DFT results

| compound | method | remark | standard deviation of the ε(+2/0) transition level across defect sites [eV] | transition energy E(+2/0), standard deviation over sites, after any downhill jump in each charge state [eV] | standard deviation over sites of the +2/0 transition level, both charges at one site [eV] |
|---|---|---|---|---|---|
| oxygen vacancy in amorphous mixed In–Sc oxide, metal ratio In:Sc = 5:1 | r2SCAN | a learned potential made the glass; not checked against measurements; the RPA puts such levels lower in energy; leaves out sites that trap nothing; at some sites another trap is over 1 eV lower | 0.50 | 0.36 | 0.30 |